Calculated properties

r2SCAN+U shifted to the HSE06 gap run on Li₃Ca₂MoO₆ in C2/m, #12 finished: calculated optical absorption onset relative to Eg = 0.22 eV, threshold energy for direct absorption of 10 per micrometer = 4.01 eV, α at 589 nm (direct transitions only) = 1.3 per μm, maximum theoretical PV efficiency for a 0.5-micrometer-thick absorber (direct absorption only) = 5.7 %
r2SCAN shifted to the HSE06 gap run on Sr₂YPaN₄ in P2/m, #10 finished: calculated optical absorption onset relative to Eg = 0.29 eV, threshold energy for direct absorption of 10 per micrometer = 2.88 eV, α at 589 nm (direct transitions only) = 1.6 per μm, maximum theoretical PV efficiency for a 0.5-micrometer-thick absorber (direct absorption only) = 18.7 %
r2SCAN+rVV10 shifted to the HSE06 gap run on GeTeCl in P1̄, #2 finished: calculated optical absorption onset relative to Eg = 0.46 eV, threshold energy for direct absorption of 10 per micrometer = 1.11 eV, α at 589 nm (direct transitions only) = 27 per μm, maximum theoretical PV efficiency for a 0.5-micrometer-thick absorber (direct absorption only) = 12.4 %
r2SCAN shifted to the HSE06 gap run on Sr₂CaUN₄ in P2/m, #10 finished: calculated optical absorption onset relative to Eg = 0.66 eV, threshold energy for direct absorption of 10 per micrometer = 2.95 eV, α at 589 nm (direct transitions only) = 0.00 per μm, maximum theoretical PV efficiency for a 0.5-micrometer-thick absorber (direct absorption only) = 9.9 %
r2SCAN+rVV10 shifted to the HSE06 gap run on K3Sr2USe6 in C2/m finished: calculated optical absorption onset relative to Eg = 0.30 eV, threshold energy for direct absorption of 10 per micrometer = 2.86 eV, α at 589 nm (direct transitions only) = 0.00 per μm, maximum theoretical PV efficiency for a 0.5-micrometer-thick absorber (direct absorption only) = 9.6 %
r2SCAN shifted to the HSE06 gap run on Li₂PbGeSe₄ in Cm, #8 finished: calculated optical absorption onset relative to Eg = 0.34 eV, threshold energy for direct absorption of 10 per micrometer = 2.89 eV, α at 589 nm (direct transitions only) = 0.00 per μm, maximum theoretical PV efficiency for a 0.5-micrometer-thick absorber (direct absorption only) = 7.6 %
r2SCAN+rVV10 shifted to the HSE06 gap run on CuNpCl5 in C2/c finished: calculated optical absorption onset relative to Eg = 0.05 eV, threshold energy for direct absorption of 10 per micrometer = 2.00 eV, α at 589 nm (direct transitions only) = 23 per μm, maximum theoretical PV efficiency for a 0.5-micrometer-thick absorber (direct absorption only) = 24.8 %
r2SCAN+rVV10 shifted to the HSE06 gap run on HfSiTe₄ in Cmc2₁, #36 finished: calculated optical absorption onset relative to Eg = 0.45 eV, threshold energy for direct absorption of 10 per micrometer = 1.70 eV, α at 589 nm (direct transitions only) = 17 per μm, maximum theoretical PV efficiency for a 0.5-micrometer-thick absorber (direct absorption only) = 20.4 %
r2SCAN+rVV10 shifted to the HSE06 gap run on SnSeS in P63mc finished: calculated optical absorption onset relative to Eg = 0.69 eV, threshold energy for direct absorption of 10 per micrometer = 2.51 eV, α at 589 nm (direct transitions only) = 0.55 per μm, maximum theoretical PV efficiency for a 0.5-micrometer-thick absorber (direct absorption only) = 13.6 %
r2SCAN+rVV10 shifted to the HSE06 gap run on AlSn₄Sb₅ in R3m, #160 finished: calculated optical absorption onset relative to Eg = 0.68 eV, threshold energy for direct absorption of 10 per micrometer = 1.45 eV, α at 589 nm (direct transitions only) = 21 per μm, maximum theoretical PV efficiency for a 0.5-micrometer-thick absorber (direct absorption only) = 9.4 %
r2SCAN+rVV10 shifted to the HSE06 gap run on Ba₂SrBi₂ in Ibam, #72 finished: calculated optical absorption onset relative to Eg = 0.44 eV, threshold energy for direct absorption of 10 per micrometer = 1.94 eV, α at 589 nm (direct transitions only) = 17 per μm, maximum theoretical PV efficiency for a 0.5-micrometer-thick absorber (direct absorption only) = 18.2 %
r2SCAN+U shifted to the HSE06 gap run on FeTiMoO₆ in P4₂nm, #102 finished: calculated optical absorption onset relative to Eg = 0.13 eV, threshold energy for direct absorption of 10 per micrometer = 1.61 eV, α at 589 nm (direct transitions only) = 2.8 per μm, maximum theoretical PV efficiency for a 0.5-micrometer-thick absorber (direct absorption only) = 28.8 %